First-principles data

r2SCAN run on beta-Li₃VF₆, neutral point defect Vac_Li (site 5 of 5), 60-atom supercell finished: mean outward NN displacement Δr around the defect = 0.155 Å, maximum host-atom displacement Δr_max = 0.232 Å
r2SCAN+SOC run on ordered Ta₀.₅Nb₀.₅Mo₂P₃ (P6̄m2, No. 187), neutral point defect Mo_Ta, 48-atom simulation cell, with respect to the elemental phases (remark: doubtful: it includes the strain energy of another functional's geometry) finished: E_f = 0.5 eV
rVV10 run on ordered Hf₀.₇₅Ti₀.₂₅Te₂ (R3̄m, No. 166) finished: average DOS within approximately ±0.4 eV of the Fermi level = 0.370 states/eV per atom, arithmetic mean of the Voigt and Reuss shear moduli = 12.69 GPa, E_VRH = 33.11 GPa, elastic constant C11 = 69.22 GPa, elastic constant C12 = 16.67 GPa, elastic constant C13 = 13.80 GPa
PBEsol run on Yb₄Rh₇Sb₆ (Im3̄m, No. 229), point defect Co_Rh (6-fold site), 1/14 substitution finished: average DOS within approximately ±0.4 eV of the Fermi level = 3.589 states/eV per atom, spin polarisation of the electronic states near the Fermi level = -16.63 %, maximum site-projected spin moment = 0.180 Bohr magnetons